Calculated properties

Compound	Space group	Theory	Shear modulus of elasticity [GPa]	Young's modulus (Y) [GPa]
CoNi<sub>7</sub>	P-6m2	DFT (r2SCAN)	80	214
LiMgZnCoMn<sub>2</sub>O<sub>8</sub>	P2<sub>1</sub>2<sub>1</sub>2<sub>1</sub>	r2SCAN+U	80	206
LiInI<sub>4</sub>	P2<sub>1</sub>/c	r2SCAN+rVV10	7	18
Ti<sub>2</sub>VCN<sub>2</sub>	R3m	DFT (r2SCAN)	191	471
Ta<sub>3</sub>Ru<sub>5</sub>	Cmmm	DFT (r2SCAN)	119	313
Fe3WO6	Ia-3	r2SCAN+U	66	179
BaFeRuGe2	I-4m2	DFT (r2SCAN)	32	83
CrMo<sub>2</sub>BO<sub>6</sub>	Pnma	r2SCAN+U	84	220